Computed values

compound & space group & system & method & remark & result & experiment \\
\hline
SnCu2MgSe4 & No. 12 & - & DFT (PBE) & - & formation energy -0.41 eV/atom & - \\
SnGeS2Se2 & No. 6 & [001] axis strained by +2.4%, remaining dimensions unchanged & DFT-LDA & - & energy relative to the unstrained cell 5.125 meV/atom; uniaxial stress, positive in tension 3.088 GPa & - \\
InGaSSe & P-6m2 & -3% uniaxial strain along [1-100] & PET-OMat-S+D3(BJ) (machine-learned potential) & - & energy relative to the unstrained cell 4.932 meV/atom; uniaxial stress, positive in tension -2.131 GPa & - \\
NiPdGeSi & No. 11 & - & DFT (r2SCAN) & - & density of states within about 0.2 eV of the Fermi level 0.345 states/eV per atom & - \\
SnCSi6 & No. 111 & +2.25% uniaxial strain parallel to [001] & RPBE & - & energy relative to the unstrained cell 3.145 meV/atom; uniaxial stress, positive in tension 2.412 GPa & - \\
SnLiKN2 & No. 115 & under biaxial strain of +1% in the (100) plane & AM05 & - & mean electron effective mass 0.21 m_e & - \\
Bi2S3 & R-3m & - & DFT (PBEsol) & - & formation energy 0.17 eV/atom & Bi2S3 (orthorhombic, Pnma): formation enthalpy -143.1 kJ/mol (298 K) \\
TiSnPb2O6 & No. 123 & at 9 GPa & DFT (PBEsol) & - & lattice constant a 5.561 Å; lattice constant c 3.952 Å; density 9.200 g/cm³; mean distance to the nearest neighbour 2.107 Å; shortest distance from Sn to its first shell of neighbours 1.976 Å; longest distance from Sn to its first shell of neighbours 2.016 Å & - \\
PbTlI3 & No. 221 & - & PET-MAD-S 1.6 (machine-learned potential) & - & shear modulus (Hill average) 5.58 GPa; Young's modulus (Hill average) 15.10 GPa; elastic constant C11 42.38 GPa; elastic constant C12 4.62 GPa; elastic constant C44 1.66 GPa; Poisson's ratio (Hill average) 0.354 & - \\
GaInSc2O6 & No. 1 & 57% unlike-species pairs, P1 ordering & DFT (PBEsol) & - & hole mass (harmonic mean over directions) 2.562 m_e & - \\
MoWO6 & Amm2 & +1.6% biaxial strain in the (001) plane, other dimensions held & DFT (PBEsol) & - & energy relative to the unstrained cell 8.025 meV/atom; mean in-plane stress, positive in tension 5.579 GPa & - \\
Zn3LuPAs2 & No. 187 & +1% uniaxial strain parallel to [0001] & PBEsol+U & - & mean electron effective mass 0.10 m_e & - \\
Mg2CaAs2 & No. 164 & +1.6% biaxial strain parallel to (0001), zero out-of-plane strain & DFT (PBEsol) & without LO-TO splitting & highest zone-center phonon frequency 267 cm-1 & - \\
TaMoCSn & No. 25 & - & DFT-LDA & - & density of states within about 0.2 eV of the Fermi level 0.511 states/eV per atom; mean Fermi velocity 3.736 10⁵ m/s & - \\
Nb2SnPbO6 & No. 123 & under biaxial strain of +1.6% in the (100) plane & DFT (PBEsol) & doubtful & energy relative to the unstrained cell 7.382 meV/atom & - \\
Sn2Ge3Si3 & Cm & - & DFT (PBEsol) & - & shortest distance from Sn to its first shell of neighbours 2.541 Å; longest distance from Sn to its first shell of neighbours 2.766 Å & - \\